HfMnCoSn (space group F-43m, #216)
functional: HSE06
ΔH_f: 0.2 eV/atom